Computed values

In2O3 with an amorphous structure, O atom (bonded to 3 In; 3.18 Å from the defect) at an O vacancy holding two H (charge +2; as one H on metal and a hydroxyl; the missing O was bonded to 4 In; nearest metals In at 1.9 Å, In at 2.2 Å, In at 2.3 Å, In at 2.5 Å and In at 3.7 Å) | LAK on r2SCAN geometries (remark: such values missed their lab check; a learned potential made the glass) | ¹⁷O QCC (C_Q): 4.55 MHz
a-InGaZnO (In:Ga:Zn = 10:1:1), O atom (bonded to 4 In; 2.69 Å from the defect) at an O vacancy holding two H (charge +2; as one H on metal and a hydroxyl; the missing O was bonded to 4 In; nearest metals In at 2.1 Å, In at 2.2 Å, In at 2.3 Å, In at 2.3 Å and In at 3.4 Å) | r2SCAN (remark: such values missed their lab check; a learned potential made the glass; the sign means little, as η is near 1) | ¹⁷O QCC (C_Q): -1.42 MHz | η_Q: 0.92
amorphous InZnO_x (In/Zn = 1/2), O atom (bonded to 2 In and 2 Zn; 3.90 Å from the defect) at interstitial H (charge +1; as a hydroxyl; nearest metals Zn at 2.4 Å, Zn at 2.6 Å, Zn at 2.6 Å, Zn at 2.6 Å and Zn at 2.7 Å) | LAK on r2SCAN geometries (remark: such values missed their lab check; a learned potential made the glass; the structure isn't a minimum in HSE06) | ¹⁷O QCC (C_Q): 2.05 MHz
amorphous In-Ga-Zn oxide (In:Ga:Zn = 2:1:1), O atom (bonded to 1 In, 1 Ga and 1 Zn at 1.84 to 2.05 Å), defect-free, quenched sample 3 | r2SCAN (remark: such values missed their lab check; a learned potential made the glass) | ¹⁷O QCC (C_Q): 4.45 MHz | η_Q: 0.29
amorphous In-Ga-Zn oxide (In:Ga:Zn = 2:1:3), O atom (bonded to 3 Zn; 4.00 Å from the defect) at an O vacancy holding two H (charge +2; as one H on metal and a hydroxyl; the missing O was bonded to 1 In and 3 Zn; nearest metals Zn at 1.7 Å, Zn at 2.2 Å, Zn at 2.2 Å, In at 2.5 Å and Zn at 3.0 Å) | LAK on r2SCAN geometries (remark: such values missed their lab check; a learned potential made the glass) | ¹⁷O QCC (C_Q): -1.97 MHz
a-InGaZnO4 at a low density of 5.53 g/cm³, O atom (bonded to 2 In and 3 Zn at 1.98 to 2.32 Å), sample 4, generated by quenching, no defect introduced | r2SCAN with semicore states (remark: such values missed their lab check; a learned potential made the glass) | ¹⁷O QCC (C_Q): -1.54 MHz
amorphous GaZnO_x (Ga/Zn = 1/2), O atom (bonded to 1 Ga and 2 Zn; 3.60 Å from the defect) at an O vacancy holding one H (charge -1; as H on metal; the missing O was bonded to 2 Ga and 2 Zn; nearest metals Ga at 1.8 Å, Zn at 2.6 Å, Zn at 2.8 Å, Zn at 3.3 Å and Zn at 3.4 Å) | LAK on r2SCAN geometries (remark: such values missed their lab check; a learned potential made the glass; metals trap two of the electrons, and in HSE06 such forms are almost never as stable as charge +1; includes a lasting rearrangement of the glass) | ¹⁷O QCC (C_Q): 5.20 MHz
a-InGaZnO (In:Ga:Zn = 1:1:4), O atom (bonded to 1 Ga and 3 Zn; 3.60 Å from the defect) at interstitial H (charge -1; as a hydroxyl; nearest metals Zn at 2.4 Å, Zn at 2.5 Å, Ga at 2.5 Å, Ga at 2.8 Å and In at 3.2 Å) | HSE06 on r2SCAN geometries (remark: such values missed their lab check; a learned potential made the glass; it may ionize in a larger cell; metals trap two of the electrons, and in HSE06 such forms are almost never as stable as charge +1; includes a lasting rearrangement of the glass) | ¹⁷O QCC (C_Q): -2.32 MHz
amorphous InGaO_x (In/Ga = 3/1), O atom (bonded to 1 In and 2 Ga at 1.83 to 2.22 Å), sample 1, generated by quenching, no defect introduced | HSE06 on r2SCAN geometries (remark: such values missed their lab check; a learned potential made the glass) | ¹⁷O QCC (C_Q): 6.49 MHz
amorphous GaZnO_x (Ga/Zn = 1/1), O atom (bonded to 3 Ga at 1.83 to 2.00 Å), sample 1, generated by quenching, no defect introduced | r2SCAN with semicore states (remark: such values missed their lab check; a learned potential made the glass) | ¹⁷O QCC (C_Q): 5.76 MHz
a-InGaZnO (In:Ga:Zn = 4:1:1), O atom (bonded to 2 In and 2 Ga; 3.29 Å from the defect) at interstitial H (charge -1; as H on metal; nearest metals In at 1.8 Å, In at 2.1 Å, Zn at 2.2 Å, Zn at 2.8 Å and Ga at 3.0 Å) | LAK on r2SCAN geometries (remark: such values missed their lab check; a learned potential made the glass; the structure isn't a minimum in HSE06; usually not the lowest form at this charge) | ¹⁷O QCC (C_Q): -2.53 MHz
amorphous In-Ga-Zn oxide (In:Ga:Zn = 2:2:1), O atom (bonded to 1 In, 2 Ga and 1 Zn; to 2 In and 2 Ga without the defect; 3.42 Å from the defect) at interstitial H (charge +1; as a hydroxyl; nearest metals Zn at 2.4 Å, Zn at 2.6 Å, In at 2.7 Å, In at 2.7 Å and In at 2.8 Å) | HSE06 on r2SCAN geometries (remark: such values missed their lab check; a learned potential made the glass) | ¹⁷O QCC (C_Q): 4.52 MHz
amorphous In-Ga oxide (In:Ga = 2:1), O atom (bonded to 3 In and 1 Ga; to 2 In and 1 Ga without the defect; 3.65 Å from the defect) at an O vacancy holding two H (charge 0; as two H on metals; the missing O was bonded to 4 In; nearest metals In at 2.1 Å, In at 2.2 Å, In at 2.6 Å, In at 2.6 Å and In at 3.5 Å) | HSE06 on r2SCAN geometries (remark: such values missed their lab check; a learned potential made the glass) | ¹⁷O QCC (C_Q): -3.12 MHz
amorphous InZnO_x (In/Zn = 1/5), O atom (bonded to 1 In and 3 Zn; 3.73 Å from the defect) at interstitial H (charge +1; as a hydroxyl; nearest metals Zn at 2.3 Å, Zn at 2.4 Å, Zn at 2.4 Å, Zn at 2.5 Å and Zn at 2.9 Å) | LAK on r2SCAN geometries (remark: such values missed their lab check; a learned potential made the glass; includes a lasting rearrangement of the glass) | ¹⁷O QCC (C_Q): -2.09 MHz
a-InGaZnO (In:Ga:Zn = 3:2:1), O atom (bonded to 2 In and 1 Ga; 2.89 Å from the defect) at an O vacancy holding one H (charge +1; as H on metal; the missing O was bonded to 2 In, 1 Ga and 1 Zn; nearest metals Ga at 1.9 Å, Zn at 2.5 Å, In at 2.7 Å, In at 3.1 Å and In at 3.6 Å) | HSE06 on r2SCAN geometries (remark: such values missed their lab check; a learned potential made the glass) | ¹⁷O QCC (C_Q): 5.28 MHz
a-InGaZnO (In:Ga:Zn = 5:1:3), O atom (bonded to 3 In and 1 Zn; 3.28 Å from the defect) at interstitial H (charge +1; as a hydroxyl; nearest metals In at 2.3 Å, In at 2.5 Å, In at 2.6 Å, Ga at 2.6 Å and In at 3.2 Å) | LAK on r2SCAN geometries (remark: such values missed their lab check; a learned potential made the glass) | ¹⁷O QCC (C_Q): -1.43 MHz
amorphous InZnO_x (In/Zn = 1/1), O atom (bonded to 2 In and 2 Zn; 3.97 Å from the defect) at an O vacancy holding one H (charge +1; as H on metal; the missing O was bonded to 3 In and 1 Zn; nearest metals In at 2.0 Å, In at 2.3 Å, In at 2.5 Å, Zn at 2.6 Å and Zn at 2.6 Å) | LAK on r2SCAN geometries (remark: such values missed their lab check; a learned potential made the glass) | ¹⁷O QCC (C_Q): 2.58 MHz
amorphous GaZnO_x (Ga/Zn = 2/1), O atom (bonded to 2 Ga and 1 Zn; 2.75 Å from the defect) (the lower in coupling of 2 such) at interstitial H (charge -1; as H on metal; nearest metals Ga at 1.6 Å, Zn at 1.8 Å, Ga at 2.9 Å, Ga at 3.2 Å and Zn at 3.2 Å) | r2SCAN (remark: such values missed their lab check; a learned potential made the glass; usually not the lowest form at this charge; includes a lasting rearrangement of the glass) | ¹⁷O QCC (C_Q): 4.33 MHz | η_Q: 0.30
amorphous InGaO_x (In/Ga = 1/5), O atom (neighbours Ga at 1.86 Å (which has 5 O), Ga at 1.91 Å (3 O), Ga at 1.95 Å (5 O); 2.29 Å from the defect) at an O vacancy holding one H (charge -1; as H on metal; the missing O was bonded to 3 Ga; nearest metals Ga at 1.9 Å, Ga at 2.0 Å, Ga at 2.6 Å, Ga at 3.2 Å and Ga at 3.4 Å) | HSE06 on r2SCAN geometries (remark: such values missed their lab check; a learned potential made the glass; metals trap two of the electrons, and in HSE06 such forms are almost never as stable as charge +1) | ¹⁷O QCC (C_Q): 3.57 MHz | η_Q: 0.39
amorphous InGaO_x (In/Ga = 1/1), O atom (bonded to 2 In and 1 Ga; 2.41 Å from the defect) at an O vacancy holding one H (charge +1; as H on metal; the missing O was bonded to 3 In; nearest metals In at 2.0 Å, In at 2.1 Å, In at 2.5 Å, Ga at 3.2 Å and In at 3.5 Å) | r2SCAN (remark: such values missed their lab check; a learned potential made the glass) | ¹⁷O QCC (C_Q): 6.10 MHz | η_Q: 0.23
Ga2O3 with an amorphous structure, O atom (bonded to 3 Ga; 2.69 Å from the defect) at interstitial H (charge -1; as a hydroxyl; nearest metals Ga at 2.4 Å, Ga at 2.7 Å, Ga at 2.8 Å, Ga at 2.9 Å and Ga at 3.1 Å) | HSE06 on r2SCAN geometries (remark: such values missed their lab check; a learned potential made the glass; metals trap two of the electrons, and in HSE06 such forms are almost never as stable as charge +1) | ¹⁷O QCC (C_Q): 5.10 MHz
amorphous InZnO_x (In/Zn = 2/1), O atom (bonded to 1 In and 3 Zn at 1.91 to 2.22 Å), sample 1, generated by quenching, no defect introduced | r2SCAN (remark: such values missed their lab check; a learned potential made the glass) | ¹⁷O QCC (C_Q): 2.89 MHz | η_Q: 0.36
a-InGaZnO (In:Ga:Zn = 1:3:2), O atom (neighbours Ga at 1.82 Å (which has 4 O), Zn at 1.94 Å (4 O), Zn at 1.98 Å (4 O); 2.89 Å from the defect) at an O vacancy (charge +2; the missing O was bonded to 3 Ga; nearest metals Ga at 2.3 Å, Ga at 2.6 Å, Ga at 2.8 Å, Ga at 2.8 Å and Zn at 2.9 Å) | HSE06 on r2SCAN geometries (remark: such values missed their lab check; a learned potential made the glass) | ¹⁷O QCC (C_Q): 4.92 MHz | η_Q: 0.63
a-InGaZnO (In:Ga:Zn = 5:1:6), O atom (bonded to 2 In and 1 Zn; 2.52 Å from the defect) at an O vacancy (charge 0; the missing O was bonded to 3 In; nearest metals In at 1.3 Å, In at 2.2 Å, In at 3.0 Å, Zn at 3.3 Å and In at 3.3 Å) | LAK on r2SCAN geometries (remark: such values missed their lab check; a learned potential made the glass; includes a lasting rearrangement of the glass) | ¹⁷O QCC (C_Q): 4.71 MHz
amorphous InZnO_x (In/Zn = 1/3), O atom (bonded to 4 Zn at 1.92 to 2.15 Å), sample 3, generated by quenching, no defect introduced | r2SCAN (remark: such values missed their lab check; a learned potential made the glass) | ¹⁷O QCC (C_Q): 3.26 MHz | η_Q: 0.28
a-InGaZnO (In:Ga:Zn = 3:1:1), O atom (bonded to 1 In, 1 Ga and 1 Zn; 3.13 Å from the defect) at interstitial H (charge -1; as H on metal; nearest metals Zn at 1.7 Å, In at 1.9 Å, In at 3.0 Å, In at 3.3 Å and Ga at 3.4 Å) | HSE06 on r2SCAN geometries (remark: such values missed their lab check; a learned potential made the glass; usually not the lowest form at this charge) | ¹⁷O QCC (C_Q): -3.38 MHz
a-InGaZnO (In:Ga:Zn = 4:2:3), O atom (bonded to 3 In; 3.61 Å from the defect) at interstitial H (charge -1; as H on metal; nearest metals In at 1.9 Å, In at 2.1 Å, In at 3.0 Å, Zn at 3.3 Å and Ga at 3.6 Å) | HSE06 on r2SCAN geometries (remark: such values missed their lab check; a learned potential made the glass; usually not the lowest form at this charge) | ¹⁷O QCC (C_Q): 6.12 MHz
amorphous InZnO_x (In/Zn = 5/1), O atom (bonded to 3 In at 2.09 to 2.13 Å), sample 1, generated by quenching, no defect introduced | r2SCAN with semicore states (remark: such values missed their lab check; a learned potential made the glass) | ¹⁷O QCC (C_Q): 5.19 MHz
a-InGaZnO (In:Ga:Zn = 1:1:2), O atom (bonded to 1 In, 1 Ga and 2 Zn; 3.34 Å from the defect) at interstitial H (charge +1; as a hydroxyl; nearest metals Ga at 2.4 Å, Zn at 2.5 Å, Zn at 2.6 Å, Zn at 2.8 Å and Ga at 2.9 Å) | HSE06 on r2SCAN geometries (remark: such values missed their lab check; a learned potential made the glass) | ¹⁷O QCC (C_Q): 3.32 MHz
a-InGaZnO (In:Ga:Zn = 3:1:2), O atom (bonded to 3 In and 1 Zn; 3.34 Å from the defect) at an O vacancy holding one H (charge +1; as H on metal; the missing O was bonded to 4 In; nearest metals In at 2.1 Å, In at 2.3 Å, In at 2.3 Å, In at 2.5 Å and Ga at 3.5 Å) | HSE06 on r2SCAN geometries (remark: such values missed their lab check; a learned potential made the glass) | ¹⁷O QCC (C_Q): -1.93 MHz
a-InGaZnO (In:Ga:Zn = 1:3:6), O atom (bonded to 2 Ga and 1 Zn; to 2 Ga and 2 Zn without the defect; 2.87 Å from the defect) at an O vacancy holding one H (charge -1; as H on metal; the missing O was bonded to 1 In, 1 Ga and 1 Zn; nearest metals Ga at 2.1 Å, Zn at 2.3 Å, Zn at 3.1 Å, In at 3.4 Å and Zn at 3.5 Å) | HSE06 on r2SCAN geometries (remark: such values missed their lab check; a learned potential made the glass; it may ionize in a larger cell; metals trap two of the electrons, and in HSE06 such forms are almost never as stable as charge +1) | ¹⁷O QCC (C_Q): 4.37 MHz
a-InGaZnO (In:Ga:Zn = 2:1:2), O atom (bonded to 3 In at 2.01 to 2.15 Å), sample 4, generated by quenching, no defect introduced | HSE06 on r2SCAN geometries (remark: such values missed their lab check; a learned potential made the glass) | ¹⁷O QCC (C_Q): 4.93 MHz